First-principles data

epsilon-Fe2N-type W$_2$C; r2SCAN meta-GGA; principal plasma energy ratio ħω_p,mid/ħω_p,max: 0.97; solar absorptance of a flat surface: 39 %; visible light transmittance of a film 200 nm thick: 0.00 %; plasmonic quality factor −ε$_1$/ε$_2$ at 555 nm: 0.00; power reflection coefficient at 555 nm: 51 %; difference in reflectivity between polarization directions at a wavelength of 555 nm: 5 points
trigonal GeSb$_4$S$_4$ in P$\bar{3}$m1, trigonal; r²SCAN+rVV10; shear modulus: 20 GPa; Young's modulus (Y): 50 GPa
Ag2HgSnTe4 in I-42m, #121; Boltzmann equation in r²SCAN+rVV10 (remark: without scattering by electrons); lattice thermal conductivity anisotropy ratio κ$_{max}$/κ$_{min}$ at room temperature (BTE, r2SCAN): 1.04; smallest eigenvalue of the κ$_L$ tensor at room temperature (r2SCAN-BTE): 0.67 W/m-K; isotropically averaged lattice contribution to the thermal conductivity at room temperature (vdW-corrected r2SCAN): 0.692 W/m-K
orthorhombic CaCd$_2$Se$_3$ in Imm2, orthorhombic; Boltzmann equation in r²SCAN+rVV10; Wigner coherence term as a fraction of the total lattice thermal conductivity at room temperature (r2SCAN, Boltzmann transport): 4.46 %; lattice thermal conductivity anisotropy ratio κ$_{max}$/κ$_{min}$ at room temperature (BTE, r2SCAN): 1.76; smallest eigenvalue of the κ$_L$ tensor at room temperature (r2SCAN-BTE): 1.67 W/m-K; average relative linewidth ⟨Γ/ω⟩ at room temperature from the r2SCAN phonon Boltzmann equation: 2.82 %; isotropic average of the lattice thermal conductivity tensor at room temperature (Boltzmann transport, r2SCAN meta-GGA): 2.15 W/m-K
tetragonal KNa$_8$Tl$_4$ in I4/mmm, tetragonal; the bands' velocities (r²SCAN, with PBEsol's spin-orbit correction); ω$_p$ (r2SCAN + SOC correction, if any): 3.83 eV
TlCl2 in I41/a; HSEsol, of the electrons alone, at long wavelengths; Δn: 0.012; optical refractive index: 1.869
CaPo in Fm-3m; Boltzmann equation in r²SCAN; Wigner coherence term as a fraction of the total lattice thermal conductivity at room temperature (r2SCAN, Boltzmann transport): 0.65 %; lattice thermal conductivity anisotropy ratio κ$_{max}$/κ$_{min}$ at room temperature (BTE, r2SCAN): 1.00; r2SCAN phonon thermal conductivity κ$_{ph}$ in the direction of poorest heat conduction at room temperature: 8.00 W/m-K; average relative linewidth ⟨Γ/ω⟩ at room temperature from the r2SCAN phonon Boltzmann equation: 2.23 %; isotropic average of the lattice thermal conductivity tensor at room temperature (Boltzmann transport, r2SCAN meta-GGA): 8.05 W/m-K
orthorhombic Ti$_3$B$_4$ in Immm, orthorhombic; r²SCAN, harmonic; highest lattice vibrational frequency from the r2SCAN meta-GGA: 840 cm^-1; r2SCAN frequency of the softest cell-doubling mode (imaginary shown as negative): 149 cm^-1; upper bound over lower bound of the lowest forbidden phonon frequency range (DFT-r2SCAN, 1 if there is none): 1.27; C$_V$ per unit volume at 298 K (r²SCAN, harmonic): 2.78 MJ/(m³·K)
monoclinic Li$_2$ThTe$_3$ in C2/m, monoclinic; r²SCANh; E$_{form}$: -1.4 eV per atom
monoclinic LiCrBr$_4$ in P2/m, monoclinic; r²SCAN+rVV10; ρ: 4.30 g cm⁻³; E$_{compound}$ − E$_{competing}$ phases: 24 meV/atom; atomization energy per atom: 3.14 eV per atom
hexagonal SrHf$_3$N$_4$ in P6$_3$/mmc, hexagonal; r2SCAN meta-GGA; incompressibility: 213 GPa
hexagonal Zr$_6$CuBi$_2$ in P$\bar{6}$2m, hexagonal; r2SCAN meta-GGA; width of the spectral range with hyperbolic behavior: 0.00 eV; chroma C*: 4; color coordinate L*: 76.3; CIE a*: 1; b*: 4; minimum ħω_p over polarizations: 1.70 eV
tetragonal TiVFe$_6$(210) in P4/mmm, tetragonal; r2SCAN meta-GGA; specific surface energy: 2.6 J/m2
rhombohedral Sm$_2$H$_4$Se in R$\bar{3}$m, rhombohedral; HSE06+D3; E$_{form}$: -1.2 eV per atom
rhombohedral Sr$_4$V$_4$O$_{11}$ in R$\bar{3}$m, rhombohedral; r2SCAN meta-GGA; E$_{form}$: -2.9 eV per atom
Ga2SbP in I-42d; r²SCAN+rVV10; mean atomic volume: 24 Å3/atom